Computed values

At the transition-state theory on HSE06-D3(BJ)//r2SCAN+rVV10 level, the etch step (*Ge)2(*GeBr)GeBr + HF(g) → (*Ge)2(*GeBr)GeF + HBr(g) (HF replacing Br) on Br/Ge(100)-(2×1) with Br-Ge-Ge-Br dimers (cell area 1.28 nm²) (remark: r2SCAN+rVV10 missed its lab check on barriers) shows a log10 of the elementary-step rate per free surface site in s⁻¹ from the gas at p = 1 Torr and T = 25 °C of -14.7, a log10 of the elementary-step rate per free surface site in s⁻¹ from the gas at p = 1 Torr and T = 250 °C of -7.1, a log10 of the elementary-step rate per free surface site in s⁻¹ from the gas at p = 1 Torr and T = 600 °C of -2.9 and a log10 of the rate constant in s⁻¹ for passage from the adsorbed state through the TS at 25 °C of -7.6.

At the transition-state theory on HSE06-D3(BJ)//r2SCAN+rVV10 with a ωB97M-V cluster correction level, the reaction O-SiH3* + MeOH → O-SiH2(OMe)* + H2 (co-reactant's ligand exchange; following O-H* + SiH3(NiPr2) → O-SiH3* + HNiPr2; the grafted Si is bonded to one O of the surface) on α-cristobalite SiO$_{2}$(101) surface with 4.9 single silanol groups/nm² (cell area 1.63 nm²) (remark: r2SCAN+rVV10 missed its lab check on barriers; a higher saddle may lie on the way) shows a common logarithm of the reaction rate in s⁻¹ per open site under 1 Torr of reactant gas at 100 °C of -11.3, a common logarithm of the reaction rate in s⁻¹ per open site under 1 Torr of reactant gas at 200 °C of -9.0, a common logarithm of the reaction rate in s⁻¹ per open site under 1 Torr of reactant gas at 300 °C of -7.5, a common logarithm of the reaction rate in s⁻¹ per open site under 1 Torr of reactant gas at 400 °C of -6.5, a lg(k/s⁻¹) for passage over the barrier from the adsorbed state at 100 °C of -9.5 and a lg(k/s⁻¹) for passage over the barrier from the adsorbed state at 200 °C of -5.3.

At the transition-state theory on r2SCAN+rVV10 level, the etch step (*Si)(*SiH)Si(OH)2 + HF(g) → (*Si)SiF(OH)2 + *SiH2 (HF breaking the Si-Si chain bond; once the site has reacted with 1 H2O) on Si(110) with a monolayer of H (one on each outermost Si atom) (cell area 1.25 nm²) (remark: this method missed its lab check on barriers) shows a log10 of the elementary-step rate per free surface site in s⁻¹ from the gas at p = 1 Torr and T = 25 °C of -13.4, a log10 of the elementary-step rate per free surface site in s⁻¹ from the gas at p = 1 Torr and T = 250 °C of -6.5, a log10 of the elementary-step rate per free surface site in s⁻¹ from the gas at p = 1 Torr and T = 600 °C of -2.7, a log10 of the rate constant in s⁻¹ for passage from the adsorbed state through the TS at 25 °C of -12.2, a log10 of the rate constant in s⁻¹ for passage from the adsorbed state through the TS at 250 °C of -1.6 and a log10 of the rate constant in s⁻¹ for passage from the adsorbed state through the TS at 600 °C of 4.2.